compound & case & functional & remark & ²H NMR quadrupolar coupling parameter C_Q [MHz] & quadrupole asymmetry parameter η \\
\hline
amorphous In-Zn oxide (In:Zn = 2:1) & H atom (neighbours Zn at 1.64 Å (which has 4 O); nearest O at 2.69 and 2.83 Å) at interstitial H (charge -1; as H on metal; nearest metals Zn at 1.6 Å, Zn at 2.4 Å, In at 2.7 Å, In at 3.3 Å and In at 3.4 Å) & DFT-r2SCAN & such values missed their lab check, which had only other elements; a learned potential made the glass; usually not the lowest form at this charge & 0.053 & 0.14 \\
Ga-Zn-O in the amorphous phase (Ga:Zn at. ratio 1:1) & H atom (neighbours Ga at 1.65 Å (which has 3 O), Zn at 2.05 Å (3 O), Zn at 2.11 Å (3 O); nearest O at 2.82 and 2.90 Å) at an O vacancy holding two H (charge +2; as one H on metal and a hydroxyl; the missing O was bonded to 1 Ga and 2 Zn; nearest metals Ga at 1.7 Å, Zn at 2.1 Å, Zn at 2.1 Å, Zn at 2.9 Å and Zn at 3.8 Å) & HSE06 on r²SCAN geometries & such values missed their lab check, which had only other elements; a learned potential made the glass & 0.057 & 0.52 \\
In-Zn-O in the amorphous phase (In:Zn at. ratio 1:2) & H atom (of a hydroxyl; nearest O at 0.966 and 2.50 Å; its O has Zn at 2.05 Å (which has 5 O), In at 2.17 Å (6 O), Zn at 2.38 Å (5 O)) at interstitial H (charge -1; as a hydroxyl; nearest metals Zn at 2.5 Å, In at 2.8 Å, Zn at 2.9 Å, Zn at 3.1 Å and In at 3.1 Å) & HSE06 on r²SCAN geometries & such values missed their lab check, which had only other elements; a learned potential made the glass; it may ionize in a larger cell; metals trap two of the electrons, and in HSE06 such forms are almost never as stable as charge +1 & 0.304 & 0.02 \\
amorphous In-Ga-Zn oxide (In:Ga:Zn = 2:1:2) & H atom (of a hydroxyl; nearest O at 0.978 and 2.03 Å; its O has Zn at 1.98 Å (which has 4 O), In at 2.31 Å (5 O), In at 2.49 Å (5 O)) at interstitial H (charge -1; as a hydroxyl; nearest metals Zn at 2.4 Å, In at 2.5 Å, Zn at 2.7 Å, In at 2.9 Å and In at 3.0 Å) & DFT-r2SCAN & such values missed their lab check, which had only other elements; a learned potential made the glass; it may ionize in a larger cell; metals trap two of the electrons, and in HSE06 such forms are almost never as stable as charge +1 & 0.264 & 0.01 \\